Computed values

DFT (r2SCAN) gives silver aluminate (I$\bar{4}$2d) an electron effective mass of 0.38 m_e.
DFT (r2SCAN) gives Sr6Pt(CN2)2N3 (P21212) an electron effective mass of 33.00 m_e.
r²SCAN+rVV10 gives AlAgGeSe$_{4}$ (I$\bar{4}$) an electron effective mass of 0.59 m_e.
r²SCAN+U gives MnSrF$_{4}$ (I4/mcm) an electron effective mass of 0.60 m_e.
r²SCAN+rVV10 predicts that FrHg3Cl7 (C2/m) has an electron effective mass of 0.50 m_e.
DFT (r2SCAN) predicts that BiSm$_{3}$O$_{7}$ (Cmcm) has an electron effective mass of 0.71 m_e.
r²SCAN+U predicts that BiCoO(PO4) (P21/c) has an electron effective mass of 46.00 m_e.
DFT (r2SCAN) predicts that Tl3Zn2PdF9 (P-3m1) has an electron effective mass of 4.00 m_e.
DFT (r2SCAN) predicts that NaCsSi$_{2}$O$_{5}$ (Pna2$_{1}$) has an electron effective mass of 0.46 m_e.
r²SCAN+rVV10 gives CoY$_{6}$I$_{10}$ (P$\bar{1}$) an electron effective mass of 11.00 m_e.
r²SCAN+rVV10 gives C$_{6}$H$_{11}$N$_{2}$O$_{4}$P (P$\bar{1}$) an electron effective mass of 6.70 m_e.
r²SCAN+rVV10 gives C$_{15}$H$_{22}$O$_{3}$ (P1) an electron effective mass of 2.40 m_e.
DFT (r2SCAN) predicts that Nd2AlO3N (I4mm) has an electron effective mass of 0.35 m_e.
DFT (r2SCAN) predicts that Ba3SrRe2N6 (P-3m1) has an electron effective mass of 2.10 m_e.
r²SCAN+rVV10 predicts that AgRb$_{2}$PS$_{4}$ (P$\bar{1}$) has an electron effective mass of 1.00 m_e.
DFT (r2SCAN) predicts that TaTi$_{4}$Bi$_{7}$O$_{21}$ (C2) has an electron effective mass of 1.70 m_e.
DFT (r2SCAN) predicts that OsRbTeO$_{6}$ (P312) has an electron effective mass of 1.80 m_e.
r²SCAN+rVV10 predicts that PuTlRb$_{2}$Cl$_{6}$ (P2$_{1}$/c) has an electron effective mass of 31.00 m_e.
DFT (r2SCAN) predicts that HfH$_{2}$Po (R3m) has an electron effective mass of 0.32 m_e.
DFT (r2SCAN) gives HoTbRb$_{2}$O$_{4}$ (P2/m) an electron effective mass of 0.61 m_e.
r²SCAN+rVV10 predicts that HfRb$_{2}$I$_{5}$Br (I4mm) has an electron effective mass of 1.10 m_e.
DFT (r2SCAN) gives Ba$_{2}$BO$_{3}$Br (P$\bar{3}$m1) an electron effective mass of 0.54 m_e.
DFT (r2SCAN) predicts that VBiCaO$_{5}$ (P$\bar{1}$) has an electron effective mass of 3.40 m_e.
r²SCAN+rVV10 gives K5TlBr6 (C2/m) an electron effective mass of 0.90 m_e.
DFT (r2SCAN) gives Ba3ZrSn2O9 (P-3m1) an electron effective mass of 0.36 m_e.
DFT (r2SCAN) gives CaAg2TiS4 (I-42m) an electron effective mass of 1.10 m_e.
r²SCAN+rVV10 predicts that CsLiThTe3 (Cmcm) has an electron effective mass of 0.78 m_e.
r²SCAN+rVV10 gives double perovskite CuBiCs$_{2}$Cl$_{6}$ an electron effective mass of 0.40 m_e.
r²SCAN+U+rVV10 gives InMnNaBr$_{4}$ (P2$_{1}$/m) an electron effective mass of 1.10 m_e.
r²SCAN+U predicts that CoCuF$_{4}$ (Cmmm) has an electron effective mass of 2.30 m_e.
DFT (r2SCAN) predicts that Na4LiBiO5 (C2/m) has an electron effective mass of 0.45 m_e.
r²SCAN+rVV10 predicts that DyNaSe$_{2}$ (R$\bar{3}$m) has an electron effective mass of 0.49 m_e.